Calculated properties

Task: estimate the optB86b-vdW+U result for Pb substituting for In in In2MnTeO8 (Cmmm) (1 in 4).
Answer: net spin moment of the cell 6.926 μB and largest spin moment on one atom 3.500 μB

Task: estimate the r2SCAN+D3(BJ) result for Sb substituting for Se in BeSe (P4/nmm) (1 in 16).
Answer: net spin moment of the cell 1 μB and largest spin moment on one atom 0.200 μB

Q: What does r2SCAN+rVV10 give for the point defect Cd_Cu in stannite Cu₂FeSnS₄ (1 out of 8) (remark: not the ground state)?
A: The net spin moment of the cell is 15.09 μB and the largest spin moment on one atom is 3.272 μB.

Q: What does DFT-PBEsol give for Bi substituting for Cd (site 1 of 2) in CdZnS2 (Cm) (1 in 8)?
A: The net spin moment of the cell is 0.926 μB and the largest spin moment on one atom is 0.226 μB.

Task: estimate the revTPSS result for the point defect Pd_Ca in cubic CaSiO₃ perovskite (x_Pd = 12.5%).
Answer: net spin moment of the cell 2 μB and largest spin moment on one atom 1.286 μB

Task: estimate the DFT-r2SCAN result for the neutral point defect V_Bi in Na₃Ba₃PBi₂ (P31m) (calculated in a cell of 27 atoms) (remark: doubtful: the moment doesn't fit the electron count, so bands are partly filled on this k-mesh).
Answer: net spin moment of the cell 0.750 μB and largest spin moment on one atom 0.045 μB

Q: What does DFT-HSE06 give for the point defect Hf_Cd in stannite Cu₂CdSiTe₄ (I4̄2m) (1 out of 4) (remark: doubtful)?
A: The net spin moment of the cell is 0.000 μB.

Task: estimate the v2-sregTM result for the neutral point defect V_W in ordered W₀.₅Mo₀.₅S₀.₅Se₁.₅ (R3m) (calculated in a cell of 24 atoms) (remark: doubtful: the moment doesn't fit the electron count, so bands are partly filled on this k-mesh).
Answer: net spin moment of the cell 1.14 μB and largest spin moment on one atom 0.092 μB

Q: What does DFT-HSE06 give for the neutral point defect V_Ga (next to 3 As and 1 Sb) in Ga₆P₂AsSb₃ (P3m1) (calculated in a cell of 36 atoms) (remark: doubtful)?
A: The net spin moment of the cell is 1 μB.

Q: What does DFT (LDA) give for the point defect Ba_K (6-fold site) in K₂NaBP₂ (C2/m) (1 out of 12) (remark: doubtful: the moment doesn't fit the electron count, so bands are partly filled on this k-mesh)?
A: The net spin moment of the cell is 0.748 μB and the largest spin moment on one atom is 0.141 μB.

Q: What does DFT-PBEsol give for the neutral point defect Liᵢ in Cs₃PS₃ (R3m) (calculated in a cell of 56 atoms)?
A: The net spin moment of the cell is 1 μB and the largest spin moment on one atom is 0.276 μB.

Q: What does DFT-r2SCAN give for the point defect F_O (next to 3 Lu) in La₂LuScO₆ (P6̄m2) (1 out of 24)?
A: The net spin moment of the cell is 1 μB and the largest spin moment on one atom is 0.051 μB.